Relaxed structures from a DFT study of interstitial Cu at the P core of the 90° Shockley partial in InP (F-43m)

They can include metastable forms and reference structures, such as a clean host or a free molecule. Learned potentials proposed many of the starting structures, and made any amorphous part.

The defect in the dipole's cell (CuIn288P288, charge -1), relaxed in r2SCAN:
577
Lattice="20.4103 -20.5032 0.021 22.9027 20.5032 -0.0398 0 0 16.707" pbc="T T T"
P 21.225 -17.525 0.031
In 23.619 -16.665 0.027
P 16.284 -14.101 0.033
P 23.511 -14.106 0.013
In 18.7 -13.244 0.027
P 11.424 -10.674 0.038
P 18.673 -10.681 0.015
In 13.848 -9.802 0.014
In 21.087 -9.826 0.007
P 21.13 -7.265 0
In 30.662 -6.484 -0.002
In 8.954 -6.371 0.029
In 16.334 -6.396 0.001
P 8.857 -3.816 0.029
In 3.969 -2.982 0.024
P 39.689 -0.436 0.002
In 1.132 0.423 0.027
In 8.197 0.404 0.044
P 36.884 2.932 0.03
In 39.292 3.835 0.012
In 17.378 3.911 -0.014
P 24.599 6.419 -0.015
P 31.892 6.431 0.031
P 17.442 6.454 -0.006
In 34.355 7.243 0.02
In 19.831 7.296 -0.015
In 27.02 7.264 -0.008
P 19.839 9.845 -0.004
P 27.054 9.824 -0.004
In 15.037 10.659 0.017
In 22.235 10.7 -0.011
In 29.472 10.682 0.014
P 29.443 13.244 -0.003
P 22.183 13.254 -0.007
In 17.364 14.096 0.016
In 24.587 14.106 -0.011
P 24.461 16.659 -0.017
In 19.605 17.52 0.003
P 37.643 -3.861 0.065
In 32.999 -3.011 0.118
P 3.556 -0.443 0.085
In 37.227 0.357 0.132
Cu 33.04 1.608 0.137
In 31.756 3.908 0.08
P 14.99 13.206 0.064
In 14.544 0.599 0.194
P 33.585 -0.588 0.517
In 12.059 0.598 1.468
P 12.753 -3.723 1.935
In 12.673 -6.301 2.039
P 29.959 -0.524 2.023
P 22.948 -0.428 2.041
In 25.4 0.431 1.961
P 11.43 3.041 2.016
P 25.694 2.984 2.048
In 6.763 3.896 2.04
In 13.79 3.948 2.042
In 9.073 7.286 2.026
P 17.632 -17.515 2.131
In 20.036 -16.657 2.123
P 19.918 -14.099 2.11
P 27.091 -14.06 2.069
In 15.041 -13.273 2.125
In 22.322 -13.247 2.101
P 15.039 -10.69 2.109
P 22.282 -10.689 2.092
P 29.457 -10.675 2.066
In 31.868 -9.879 2.073
In 10.221 -9.769 2.131
In 17.465 -9.825 2.105
In 24.68 -9.83 2.086
P 17.514 -7.257 2.104
P 24.704 -7.276 2.079
P 31.856 -7.343 2.067
P 10.233 -7.182 2.115
In 19.94 -6.404 2.091
In 27.103 -6.437 2.071
P 27.185 -3.883 2.06
P 5.229 -3.819 2.124
P 20.093 -3.843 2.09
In 29.578 -3.059 2.065
In 22.518 -2.968 2.065
In 15.277 -2.928 2.058
P 15.905 -0.442 2.112
In 4.8 0.429 2.15
In 18.274 0.43 2.095
In 40.884 0.433 2.078
P 4.401 2.975 2.088
P 18.505 2.987 2.073
In 35.614 3.677 2.143
In 28.142 3.813 2.062
In 20.896 3.862 2.07
P 35.526 6.294 2.103
P 21.004 6.418 2.074
P 28.242 6.384 2.073
P 13.845 6.481 2.072
In 16.245 7.282 2.081
In 23.404 7.284 2.074
P 16.243 9.827 2.096
P 23.436 9.842 2.079
P 30.707 9.821 2.104
In 18.632 10.686 2.084
In 25.846 10.7 2.083
P 18.579 13.235 2.089
P 25.813 13.26 2.082
In 20.966 14.099 2.082
In 28.229 14.126 2.088
P 20.838 16.648 2.075
In 23.225 17.51 2.07
P 22.883 20.057 2.07
In 34.214 -6.41 2.17
P 34.146 -3.867 2.244
In 7.651 -2.917 2.154
In 36.5 -2.873 2.155
P 36.031 -0.396 2.214
P 33.077 2.82 2.171
In 30.671 7.243 2.151
P 7.253 -0.378 2.263
In 32.348 0.256 2.572
P 12.323 -0.421 3.856
In 28.788 0.409 4.044
P 30.643 -4.072 4.126
In 26.071 -2.994 4.149
In 11.645 -2.885 4.094
P 26.405 -0.446 4.127
In 37.425 0.417 4.101
P 14.925 2.975 4.114
In 10.272 3.942 4.115
In 24.497 3.857 4.14
P 10.264 6.484 4.116
P 21.236 -17.52 4.212
In 23.634 -16.664 4.202
P 16.303 -14.086 4.208
P 23.514 -14.108 4.189
In 25.908 -13.253 4.175
In 18.717 -13.236 4.198
P 11.421 -10.69 4.209
P 18.683 -10.678 4.189
P 25.857 -10.701 4.171
In 28.254 -9.874 4.158
In 13.835 -9.773 4.186
In 21.095 -9.827 4.181
P 21.134 -7.27 4.175
P 28.246 -7.334 4.157
P 13.858 -7.188 4.161
In 30.659 -6.591 4.158
In 16.307 -6.366 4.187
In 23.537 -6.404 4.166
In 9.032 -6.241 4.206
P 37.707 -3.87 4.186
P 16.426 -3.802 4.189
P 23.667 -3.849 4.158
P 9.07 -3.635 4.211
In 3.944 -2.992 4.203
In 18.891 -2.963 4.169
P 3.562 -0.448 4.195
P 19.354 -0.431 4.222
P 39.838 -0.432 4.22
In 1.157 0.432 4.184
In 14.718 0.402 4.189
In 21.782 0.439 4.154
P 29.343 2.928 4.162
P 22.08 2.991 4.152
P 36.924 2.965 4.23
P 7.883 3.105 4.151
In 17.311 3.84 4.152
In 39.323 3.858 4.183
P 31.894 6.304 4.224
P 17.409 6.399 4.165
P 24.614 6.42 4.154
In 34.321 7.222 4.179
In 12.66 7.3 4.159
In 19.802 7.263 4.161
In 27.033 7.281 4.157
P 12.647 9.838 4.158
P 19.825 9.817 4.166
P 27.08 9.849 4.165
In 15.045 10.665 4.179
In 22.221 10.685 4.168
In 29.502 10.733 4.182
P 15.014 13.207 4.204
P 22.174 13.239 4.169
P 29.511 13.312 4.171
In 17.391 14.09 4.179
In 24.576 14.095 4.169
P 24.444 16.648 4.164
In 19.663 17.521 4.176
In 31.848 3.703 4.283
In 32.948 -3.131 4.379
In 8.371 0.587 4.391
P 32.274 -0.655 5.093
In 10.855 0.589 5.657
P 30.192 -0.641 5.918
In 27.111 -6.45 6.248
P 27.195 -3.897 6.238
P 20.089 -3.848 6.25
In 29.595 -3.132 6.2
In 22.508 -2.976 6.246
P 36.248 -0.466 6.187
P 22.917 -0.436 6.249
In 25.313 0.466 6.227
P 11.438 3.039 6.178
P 18.481 2.983 6.245
P 25.685 3.006 6.236
In 20.885 3.847 6.236
In 13.826 3.863 6.217
In 28.128 3.86 6.224
P 13.84 6.419 6.227
P 20.998 6.408 6.247
P 28.234 6.417 6.25
In 9.073 7.279 6.217
In 16.23 7.265 6.25
In 23.402 7.271 6.242
P 17.638 -17.507 6.321
In 20.045 -16.651 6.307
P 19.919 -14.093 6.291
P 27.09 -14.066 6.278
In 15.08 -13.222 6.29
In 22.325 -13.246 6.281
P 15.054 -10.654 6.272
P 22.283 -10.687 6.272
P 29.456 -10.678 6.25
In 31.86 -9.867 6.272
In 10.219 -9.773 6.293
In 17.48 -9.814 6.274
In 24.682 -9.827 6.256
P 17.524 -7.254 6.262
P 24.707 -7.273 6.254
P 31.854 -7.329 6.27
P 10.231 -7.185 6.29
In 34.247 -6.502 6.327
In 19.946 -6.403 6.261
In 12.67 -6.303 6.272
P 5.208 -3.849 6.282
P 12.74 -3.718 6.275
In 36.541 -3.015 6.271
In 7.618 -2.925 6.278
In 15.244 -2.911 6.3
P 7.007 -0.436 6.325
In 4.641 0.423 6.319
In 18.115 0.437 6.298
In 40.973 0.455 6.288
P 4.39 2.981 6.278
In 35.68 3.846 6.299
In 6.763 3.886 6.267
P 35.564 6.408 6.279
In 30.676 7.244 6.286
P 16.237 9.815 6.262
P 23.432 9.829 6.253
P 30.706 9.823 6.268
In 18.632 10.667 6.255
In 25.844 10.682 6.254
P 18.59 13.215 6.256
P 25.804 13.241 6.254
In 20.977 14.092 6.263
In 28.218 14.102 6.254
P 20.859 16.643 6.265
In 23.244 17.517 6.264
P 22.969 20.072 6.279
P 34.211 -3.96 6.404
P 15.657 -0.375 6.414
P 33.249 2.925 6.386
In 33.931 0.448 6.735
P 10.583 -0.438 8.032
In 29.084 0.438 8.115
P 26.603 -0.43 8.224
P 25.877 -10.651 8.347
In 28.282 -9.82 8.336
P 28.306 -7.266 8.337
P 13.891 -7.232 8.338
In 23.541 -6.4 8.342
In 30.71 -6.436 8.349
P 30.791 -3.872 8.322
P 16.475 -3.842 8.346
P 23.681 -3.838 8.331
In 18.916 -2.983 8.345
In 26.088 -2.962 8.31
In 11.272 -2.906 8.268
P 19.349 -0.448 8.338
In 21.747 0.449 8.319
In 37.385 0.391 8.262
P 7.94 2.979 8.332
P 22.066 2.997 8.331
P 29.394 2.975 8.28
P 15.004 3.108 8.329
In 10.298 3.893 8.277
In 17.375 3.912 8.336
In 24.485 3.87 8.323
P 10.26 6.44 8.297
P 24.598 6.424 8.338
P 17.439 6.456 8.34
In 12.66 7.25 8.315
In 19.831 7.293 8.338
In 27.021 7.266 8.343
P 12.652 9.79 8.321
P 19.838 9.842 8.347
P 27.054 9.826 8.348
In 22.236 10.694 8.345
P 29.443 13.238 8.349
In 17.397 14.04 8.346
In 24.592 14.1 8.349
P 21.241 -17.519 8.399
In 23.632 -16.655 8.387
P 16.285 -14.089 8.387
P 23.522 -14.095 8.37
In 18.705 -13.238 8.379
In 25.904 -13.2 8.351
P 11.417 -10.669 8.39
P 18.676 -10.676 8.368
In 13.843 -9.801 8.366
In 21.09 -9.823 8.359
P 21.131 -7.262 8.353
In 8.952 -6.371 8.381
In 16.329 -6.396 8.355
P 37.701 -3.919 8.361
P 8.855 -3.816 8.382
In 3.979 -2.985 8.387
P 39.785 -0.448 8.353
In 1.186 0.435 8.431
In 8.195 0.403 8.399
P 36.892 2.934 8.387
In 31.883 3.772 8.419
In 39.306 3.852 8.367
P 31.889 6.353 8.379
In 34.313 7.251 8.363
In 15.046 10.632 8.359
In 29.477 10.674 8.36
P 15.012 13.176 8.399
P 22.188 13.248 8.353
P 24.472 16.654 8.351
In 19.651 17.497 8.351
P 3.593 -0.444 8.462
In 14.546 0.596 8.547
In 33.201 -3.087 8.561
P 33.957 -0.62 9.193
In 12.06 0.595 9.82
P 35.983 -0.623 10.163
P 12.752 -3.721 10.29
P 29.982 -0.497 10.27
In 25.369 0.447 10.317
P 27.088 -14.063 10.424
P 22.285 -10.685 10.445
P 29.449 -10.686 10.421
In 31.861 -9.909 10.424
In 24.684 -9.824 10.438
P 31.844 -7.374 10.419
P 24.714 -7.268 10.428
In 19.936 -6.405 10.442
In 27.115 -6.426 10.417
In 12.672 -6.3 10.394
P 27.211 -3.867 10.395
P 20.085 -3.844 10.441
In 22.508 -2.967 10.414
In 29.61 -3.047 10.391
In 15.276 -2.927 10.414
P 22.929 -0.426 10.395
P 4.405 2.974 10.449
P 11.43 3.038 10.369
P 18.503 2.991 10.425
P 25.704 2.993 10.396
In 28.162 3.819 10.395
In 6.766 3.895 10.396
In 13.79 3.943 10.395
In 20.894 3.864 10.424
P 35.507 6.312 10.442
P 21.001 6.421 10.431
P 28.244 6.388 10.424
P 13.845 6.476 10.424
In 9.07 7.277 10.38
In 16.247 7.272 10.433
In 23.403 7.284 10.43
P 16.245 9.815 10.449
P 23.435 9.841 10.438
In 18.634 10.673 10.441
In 25.847 10.697 10.438
P 18.583 13.223 10.45
P 25.815 13.256 10.442
In 20.971 14.089 10.442
In 28.232 14.121 10.442
P 20.843 16.642 10.444
In 23.231 17.508 10.434
P 22.872 20.057 10.442
P 17.636 -17.508 10.487
In 20.045 -16.649 10.482
P 19.917 -14.094 10.465
In 15.03 -13.271 10.473
In 22.323 -13.243 10.455
P 15.034 -10.69 10.461
In 10.216 -9.766 10.482
In 17.461 -9.827 10.458
P 17.511 -7.259 10.457
P 10.232 -7.18 10.469
In 34.23 -6.562 10.535
P 5.233 -3.823 10.486
In 36.521 -3.134 10.464
In 7.655 -2.92 10.512
P 15.905 -0.441 10.469
In 4.818 0.43 10.526
In 18.273 0.433 10.455
In 40.878 0.446 10.457
In 35.551 3.71 10.456
In 30.68 7.229 10.473
P 30.708 9.813 10.451
P 7.266 -0.38 10.625
P 33.021 2.889 10.579
P 34.175 -4.03 10.672
In 32.296 0.418 10.824
P 12.324 -0.421 12.211
In 28.806 0.414 12.338
In 11.647 -2.885 12.45
In 37.118 0.416 12.429
P 23.508 -14.111 12.544
In 25.902 -13.258 12.53
P 18.673 -10.691 12.541
P 25.848 -10.707 12.524
In 28.245 -9.885 12.513
In 13.835 -9.773 12.541
In 21.086 -9.835 12.533
P 21.13 -7.276 12.524
P 28.231 -7.346 12.508
P 13.859 -7.187 12.515
In 30.645 -6.621 12.511
In 16.308 -6.366 12.541
In 23.534 -6.407 12.513
P 30.608 -4.102 12.461
P 23.664 -3.85 12.499
P 16.427 -3.802 12.544
In 18.892 -2.962 12.525
In 26.067 -2.991 12.477
P 26.421 -0.444 12.453
P 39.591 -0.44 12.464
In 14.718 0.403 12.546
In 21.787 0.439 12.519
P 29.336 2.935 12.514
P 14.926 2.976 12.469
P 22.08 2.991 12.504
P 36.848 2.962 12.534
P 7.885 3.101 12.506
In 17.311 3.841 12.508
In 39.29 3.83 12.523
In 10.274 3.936 12.47
In 24.497 3.856 12.488
P 17.408 6.4 12.523
P 24.615 6.418 12.508
P 10.262 6.477 12.469
In 34.313 7.228 12.536
In 12.658 7.287 12.513
In 19.8 7.265 12.52
In 27.034 7.278 12.508
P 12.643 9.824 12.512
P 19.821 9.822 12.532
P 27.082 9.846 12.519
In 15.051 10.619 12.548
In 22.219 10.684 12.526
In 29.503 10.732 12.527
P 22.17 13.24 12.534
P 29.513 13.311 12.523
In 17.387 14.057 12.544
In 24.574 14.094 12.527
P 24.441 16.648 12.528
In 19.631 17.519 12.521
P 21.237 -17.523 12.568
In 23.635 -16.665 12.558
P 16.277 -14.11 12.555
In 18.697 -13.253 12.551
P 11.421 -10.686 12.561
In 9.034 -6.242 12.561
P 37.687 -3.894 12.58
P 9.073 -3.637 12.569
In 3.942 -2.993 12.562
P 3.549 -0.45 12.555
P 19.357 -0.43 12.581
In 1.139 0.427 12.555
P 31.879 6.341 12.589
P 15.021 13.155 12.592
In 32.915 -3.195 12.727
In 31.825 3.757 12.671
In 8.379 0.586 12.752
P 32.164 -0.703 13.202
In 10.86 0.59 14.017
P 30.171 -0.664 14.215
In 29.551 -3.158 14.533
P 11.441 3.039 14.534
P 19.902 -14.108 14.642
P 27.086 -14.071 14.631
In 22.31 -13.257 14.633
In 15.076 -13.234 14.647
P 15.052 -10.664 14.625
P 22.271 -10.698 14.624
P 29.448 -10.689 14.604
In 31.853 -9.883 14.624
In 10.224 -9.773 14.649
In 17.477 -9.819 14.628
In 24.669 -9.837 14.609
P 17.525 -7.258 14.614
P 24.69 -7.284 14.605
P 31.833 -7.348 14.626
P 10.235 -7.186 14.646
In 27.093 -6.46 14.598
In 19.948 -6.406 14.613
In 12.673 -6.302 14.627
P 5.21 -3.85 14.636
P 27.153 -3.906 14.575
P 20.097 -3.849 14.601
P 12.743 -3.718 14.63
In 22.52 -2.978 14.597
In 7.619 -2.926 14.633
P 36.198 -0.485 14.6
P 22.949 -0.44 14.602
In 25.36 0.447 14.586
In 40.792 0.425 14.589
P 4.391 2.978 14.631
P 18.482 2.983 14.6
P 25.671 2.997 14.588
In 20.887 3.846 14.591
In 28.102 3.85 14.568
In 6.763 3.883 14.621
In 13.828 3.864 14.574
P 13.84 6.42 14.585
P 20.999 6.407 14.603
P 28.23 6.41 14.606
P 35.561 6.386 14.622
In 9.07 7.271 14.57
In 16.231 7.262 14.614
In 23.403 7.269 14.596
In 30.654 7.279 14.632
P 16.238 9.81 14.64
P 23.434 9.828 14.608
P 30.701 9.847 14.625
In 18.626 10.68 14.621
In 25.845 10.68 14.607
P 18.573 13.232 14.641
P 25.805 13.239 14.609
In 20.959 14.106 14.618
In 28.219 14.101 14.606
P 20.823 16.663 14.62
In 23.214 17.524 14.612
P 22.841 20.073 14.592
P 17.605 -17.519 14.654
In 20.02 -16.668 14.65
In 34.222 -6.515 14.688
In 36.479 -3.04 14.661
In 15.247 -2.911 14.655
P 7.007 -0.437 14.679
In 4.64 0.421 14.671
In 18.118 0.437 14.655
In 35.641 3.816 14.674
P 34.149 -3.979 14.766
P 15.659 -0.374 14.77
In 33.803 0.288 14.78
P 33.215 2.905 14.768
P 10.584 -0.439 16.389
In 29.201 0.404 16.508
In 11.273 -2.907 16.622
P 26.668 -0.437 16.584
P 29.35 2.97 16.639
In 10.299 3.896 16.632
In 25.893 -13.215 16.703
P 25.859 -10.669 16.7
In 28.262 -9.845 16.689
P 28.263 -7.299 16.69
P 13.895 -7.232 16.691
In 23.539 -6.401 16.698
P 30.661 -3.942 16.669
P 16.482 -3.842 16.699
P 23.686 -3.839 16.687
In 18.925 -2.984 16.697
In 26.096 -2.96 16.67
P 19.361 -0.45 16.69
In 21.765 0.441 16.67
P 7.941 2.98 16.686
P 22.066 2.991 16.684
P 15.006 3.11 16.685
In 24.481 3.864 16.679
P 10.26 6.442 16.652
In 12.66 7.257 16.671
P 12.65 9.798 16.678
